Calculated properties

InGaZnO4 with an amorphous structure, O atom (of a hydroxyl; neighbours Ga at 1.89 Å (which has 4 O), In at 2.25 Å (6 O); H at 0.984 Å; 0.98 Å from the defect) at interstitial H (charge -1; as a hydroxyl; nearest metals Ga at 2.5 Å, In at 2.7 Å, In at 2.9 Å, In at 2.9 Å and Zn at 3.0 Å); LAK on r²SCAN geometries (remark: such values missed their lab check; a learned potential made the glass; it may ionize in a larger cell; metals trap two of the electrons, and in HSE06 such forms are almost never as stable as charge +1; includes a lasting rearrangement of the glass); ¹⁷O C_Q -6.19 MHz; quadrupole asymmetry parameter η 0.68
amorphous indium gallium zinc oxide with an atomic ratio of In:Ga:Zn = 1:3:2, O atom (bonded to 2 In and 1 Ga; to 2 In, 1 Ga and 1 Zn without the defect; 2.85 Å from the defect) at interstitial H (charge +1; as a hydroxyl; nearest metals Zn at 2.4 Å, Zn at 2.5 Å, Ga at 2.6 Å, Zn at 2.7 Å and In at 2.7 Å); r2SCAN (remark: such values missed their lab check; a learned potential made the glass); ¹⁷O C_Q 3.80 MHz; quadrupole asymmetry parameter η 0.49
amorphous indium gallium zinc oxide with an atomic ratio of In:Ga:Zn = 2:1:1, O atom (bonded to 2 In and 1 Ga; 2.55 Å from the defect) at an O vacancy holding one H (charge -1; as H on metal; the missing O was bonded to 2 In and 1 Ga; nearest metals Ga at 1.5 Å, In at 1.7 Å, In at 2.3 Å, Ga at 3.8 Å and In at 3.9 Å); r2SCAN (remark: such values missed their lab check; a learned potential made the glass; metals trap two of the electrons, and in HSE06 such forms are almost never as stable as charge +1); ¹⁷O C_Q 5.65 MHz; quadrupole asymmetry parameter η 0.23
amorphous In-Zn oxide (In:Zn = 1:3), O atom (bonded to 2 In and 2 Zn; 3.86 Å from the defect) at an O vacancy holding two H (charge +2; as one H on metal and a hydroxyl; the missing O was bonded to 1 In and 3 Zn; nearest metals Zn at 2.0 Å, Zn at 2.3 Å, Zn at 2.4 Å, In at 2.4 Å and Zn at 3.2 Å); HSE06 on r²SCAN geometries (remark: such values missed their lab check; a learned potential made the glass); ¹⁷O C_Q 1.03 MHz
amorphous indium gallium zinc oxide with an atomic ratio of In:Ga:Zn = 3:1:2, O atom (bonded to 1 In, 1 Ga and 2 Zn; 3.64 Å from the defect) at an O vacancy holding two H (charge +2; as one H on metal and a hydroxyl; the missing O was bonded to 4 In; nearest metals In at 2.0 Å, In at 2.2 Å, In at 2.3 Å, In at 2.5 Å and Ga at 3.5 Å); r2SCAN (remark: such values missed their lab check; a learned potential made the glass; includes a lasting rearrangement of the glass); ¹⁷O C_Q -2.09 MHz; quadrupole asymmetry parameter η 0.70
amorphous indium gallium zinc oxide with an atomic ratio of In:Ga:Zn = 10:1:1, O atom (bonded to 3 In; 3.25 Å from the defect) at an O vacancy (charge 0; the missing O was bonded to 2 In and 1 Ga; nearest metals Ga at 1.8 Å, In at 2.1 Å, In at 2.6 Å, In at 3.1 Å and In at 3.2 Å); HSE06 on r²SCAN geometries (remark: such values missed their lab check; a learned potential made the glass; it may ionize in a larger cell); ¹⁷O C_Q 3.85 MHz
amorphous In-Zn oxide (In:Zn = 1:5), O atom (bonded to 2 In and 2 Zn; 3.45 Å from the defect) at interstitial H (charge +1; as a hydroxyl; nearest metals Zn at 2.5 Å, Zn at 2.5 Å, Zn at 2.6 Å, Zn at 2.7 Å and Zn at 2.8 Å); r2SCAN (remark: such values missed their lab check; a learned potential made the glass; includes a lasting rearrangement of the glass); ¹⁷O C_Q 3.21 MHz; quadrupole asymmetry parameter η 0.70
a-InGaO (In:Ga = 1:1), O atom (bonded to 3 Ga at 1.89 to 1.94 Å), defect-free, melt-quenched sample 1; r2SCAN (remark: such values missed their lab check; a learned potential made the glass); ¹⁷O C_Q 6.69 MHz; quadrupole asymmetry parameter η 0.30
a-InGaO (In:Ga = 1:5), O atom (bonded to 2 In and 2 Ga; 3.11 Å from the defect) at an O vacancy holding two H (charge 0; as two H on metals; the missing O was bonded to 1 In and 3 Ga; nearest metals Ga at 2.1 Å, Ga at 2.1 Å, In at 2.3 Å, Ga at 2.8 Å and In at 3.5 Å); r2SCAN (remark: such values missed their lab check; a learned potential made the glass); ¹⁷O C_Q 4.02 MHz; quadrupole asymmetry parameter η 0.52
amorphous In-Ga-Zn oxide (In:Ga:Zn = 1:2:1), O atom (bonded to 1 Ga and 3 Zn; 2.79 Å from the defect) at interstitial H (charge -1; as H on metal; nearest metals Zn at 1.7 Å, Ga at 1.9 Å, Zn at 2.6 Å, Ga at 2.9 Å and In at 3.0 Å); HSE06 on r²SCAN geometries (remark: such values missed their lab check; a learned potential made the glass; usually not the lowest form at this charge; includes a lasting rearrangement of the glass); ¹⁷O C_Q 1.95 MHz
a-InZnO (In:Zn = 1:1), O atom (bonded to 2 In and 1 Zn; 3.03 Å from the defect) at interstitial H (charge -1; as H on metal; nearest metals In at 1.8 Å, Zn at 2.3 Å, Zn at 2.6 Å, Zn at 2.7 Å and In at 3.2 Å); HSE06 on r²SCAN geometries (remark: such values missed their lab check; a learned potential made the glass; usually not the lowest form at this charge); ¹⁷O C_Q 4.82 MHz
amorphous In-Ga-Zn oxide (In:Ga:Zn = 4:2:3), O atom (bonded to 3 In and 1 Zn; 2.73 Å from the defect) at an O vacancy holding one H (charge -1; as H on metal; the missing O was bonded to 2 In and 1 Ga; nearest metals In at 1.9 Å, In at 2.1 Å, Ga at 2.9 Å, In at 3.1 Å and Ga at 3.2 Å); HSE06 on r²SCAN geometries (remark: such values missed their lab check; a learned potential made the glass; it may ionize in a larger cell; metals trap two of the electrons, and in HSE06 such forms are almost never as stable as charge +1; includes a lasting rearrangement of the glass; the sign means little, as η is near 1); ¹⁷O C_Q -2.41 MHz
amorphous In-Ga-Zn oxide (In:Ga:Zn = 1:1:4), O atom (bonded to 2 Ga and 1 Zn at 1.84 to 2.04 Å), defect-free, quenched sample 3; HSE06 on r²SCAN geometries (remark: such values missed their lab check; a learned potential made the glass); ¹⁷O C_Q 5.10 MHz
amorphous indium gallium zinc oxide with an atomic ratio of In:Ga:Zn = 1:3:6, O atom (bonded to 1 In, 1 Ga and 1 Zn; 3.98 Å from the defect) at an O vacancy holding one H (charge -1; as H on metal; the missing O was bonded to 1 Ga and 2 Zn; nearest metals Ga at 1.5 Å, Zn at 1.7 Å, Zn at 1.8 Å, Zn at 2.7 Å and Ga at 3.3 Å); HSE06 on r²SCAN geometries (remark: such values missed their lab check; a learned potential made the glass; metals trap two of the electrons, and in HSE06 such forms are almost never as stable as charge +1); ¹⁷O C_Q 5.56 MHz
amorphous Ga-Zn oxide (Ga:Zn = 1:5), O atom (bonded to 1 Ga and 2 Zn; 3.74 Å from the defect) at an O vacancy holding one H (charge +1; as H on metal; the missing O was bonded to 1 Ga and 3 Zn; nearest metals Zn at 1.5 Å, Zn at 2.1 Å, Zn at 2.1 Å, Ga at 2.4 Å and Zn at 3.4 Å); LAK on r²SCAN geometries (remark: such values missed their lab check; a learned potential made the glass); ¹⁷O C_Q 4.93 MHz